crystal	space group	functional	shear modulus [GPa]	Young's modulus [GPa]	Poisson ratio	density [g/cm³]	hydrostatic bulk modulus [GPa]	universal anisotropy index
BaSrCuO3	C2/m	DFT-r2SCAN	49.9	128	0.28	5.93	98.0	0.17